Computed values

splitting of surface-bound AlCl into adsorbed aluminum and chlorine atoms on Rh(100); rev-vdW-DF2 (remark: this method missed its lab check); forward activation barrier from the adsorbed reactant 0.70 eV; E$_{a}$,app (from the gas-phase reactant) -3.08 eV
reaction MoH2Cp2* → MoHCp2* + H* on Mo(110) precovered with 6.8 O per nm², surface cell area 1.75 nm²; r2SCAN+rVV10//rev-vdW-DF2 (remark: the same calculation in rev-vdW-DF2 missed its lab check on clean surfaces' barriers; an adsorbate's ring lies on the surface, and has nearly left its metal); forward activation barrier from the adsorbed reactant 0.13 eV
surface reaction CoH(PF$_{3}$)$_{4}$(ads) → Co(PF$_{3}$)$_{4}$(ads) + H(ads) on Co/Si-terminated CoSi(100) initially covered with CH$_{3}$ at 5.1 per nm², surface cell area 1.56 nm²; r2SCAN+rVV10//rev-vdW-DF2 (remark: the same calculation in rev-vdW-DF2 missed its lab check on clean surfaces' barriers; it may split as it lands; the barrier may be too high, as the path starts above the reactants' lowest state; the slab's lower magnetic state isn't used); forward activation barrier from the adsorbed reactant 1.01 eV
the reaction IrF6* → IrF5* + F* on Ir(111) precovered with 4.8 C2H5 per nm², 1.03 nm² cell; optB88-vdW//rev-vdW-DF2 (remark: the same calculation in rev-vdW-DF2 missed its lab check on clean surfaces' barriers); forward activation barrier from the adsorbed reactant 0.68 eV; E$_{a}$,app (from the gas-phase reactant) -1.82 eV; E$_{TS}$(covered) − E$_{TS}$(clean), both relative to the gas phase 0.52 eV
AlHCl(a) → AlCl(a) + H(a) on the Al-terminated (10$\bar{1}$1) face of Ni$_{2}$Al$_{3}$; optB88-vdW//rev-vdW-DF2 (remark: the same calculation in rev-vdW-DF2 missed its lab check); forward activation barrier from the adsorbed reactant 0.33 eV
reaction Hf(MeCp)2(CH3)* → Hf(MeCp)2* + CH3* on Hf/N-terminated HfN(100); rev-vdW-DF2 (remark: this method missed its lab check); forward activation barrier from the adsorbed reactant 0.62 eV
reaction Ru(dmbd)(CO)3* → Ru(dmbd)(CO)2* + CO* on Al-terminated RuAl(100) precovered with 22.3 Ru per nm², 1.61 nm² cell, dmbd: 2,3-dimethylbutadiene; optB88-vdW//rev-vdW-DF2 (remark: the same calculation in rev-vdW-DF2 missed its lab check on clean surfaces' barriers; an adsorbed state may be short-lived; it may split as it lands; the search may have missed a lower arrangement of the layer); forward activation barrier from the adsorbed reactant 0.17 eV
SiI$_{3}$OCH(CH$_{3}$)$_{2}$* → SiI$_{2}$OCH(CH$_{3}$)$_{2}$* + I* on the Si/Ti-terminated C54-TiSi$_{2}$(131) surface (lattice parameters a < b < c); rev-vdW-DF2 (remark: this method missed its lab check; an adsorbate has partly split; it probably has a faster way to split); forward activation barrier from the adsorbed reactant 0.02 eV
CH$_{2}$CHCH(a) → CHCHCH(a) + H(a) on the Si-terminated (110) face of Mo$_{5}$Si$_{3}$; RPBE//rev-vdW-DF2; forward activation barrier from the adsorbed reactant 0.82 eV
reaction Ni(CH2CHCH2)(Cp)* → Ni(CH2CHCH2)* + (Cp)* on Ni-terminated δ-Ni2Si(100) (axes b < a < c); optB88-vdW//rev-vdW-DF2 (remark: the same calculation in rev-vdW-DF2 missed its lab check; an adsorbate's ring lies on the surface, and has nearly left its metal; the saddle has no imaginary mode on a rigid slab); forward activation barrier from the adsorbed reactant 0.28 eV
Co/Si-terminated CoSi$_{2}$(110): SiHOC(CH$_{3}$)(CHC(CH$_{3}$)(O))* -> acac* + SiH*, acac: acetylacetonate; RPBE//rev-vdW-DF2 (remark: the surface itself rearranges; only an estimate, as no saddle converged); forward activation barrier from the adsorbed reactant 0.33 eV
the reaction Al(N(CH3)2)(dmap)* → Al(dmap)* + N(CH3)2* on Al/Cu-terminated θ-CuAl2(101), dmap: 1-dimethylamino-2-propoxide; rev-vdW-DF2 (remark: this method missed its lab check); forward activation barrier from the adsorbed reactant 0.92 eV
the reaction Al(dmap)(CH3)* → Al(dmap)* + CH3* on Al/Ni-terminated NiAl(110) precovered with 3.2 Al(CH3) per nm², 0.94 nm² cell, dmap: 1-dimethylamino-2-propoxide; RPBE//rev-vdW-DF2; forward activation barrier from the adsorbed reactant 0.82 eV; reverse activation energy relative to the separately adsorbed products 0.30 eV; E$_{TS}$(covered) − E$_{TS}$(clean), both relative to the gas phase 0.73 eV
reaction Ru(dmpd)2* → Ru(CH3C(CH2)CHC(CH2)CH2)(dmpd)* + H* on Ru(10-15) precovered with 5.9 O per nm², 1.69 nm² cell, dmpd: 2,4-dimethylpentadienyl; RPBE//rev-vdW-DF2 (remark: the layer rearranges into a higher form than its reference, and a lower one may exist; the search may have missed a lower arrangement of the layer; the reactant is unbound in this method, so this means little); forward activation barrier from the adsorbed reactant 0.36 eV
dissociation of adsorbed CH$_{3}$CH(CH$_{3}$)NCHCH$_{3}$ into adsorbed CH$_{3}$CH(CH$_{3}$)NCCH$_{3}$ and H on Ni/Si-terminated NiSi(010) (b < a < c setting); RPBE//rev-vdW-DF2; forward activation barrier from the adsorbed reactant 0.79 eV; E$_{a}$,app (from the gas-phase reactant) -0.01 eV
surface reaction cyclo[C(CH$_{3}$)(SiI$_{3}$)CHCHCHCH]* -> cyclo[C(CH$_{3}$)(SiI$_{2}$)CHCHCHCH]* + I* on Si-terminated ZrSi$_{2}$(021) (cell setting with c < a < b); rev-vdW-DF2 (remark: this method missed its lab check); forward activation barrier from the adsorbed reactant 0.21 eV; E$_{a}$,app (from the gas-phase reactant) -1.06 eV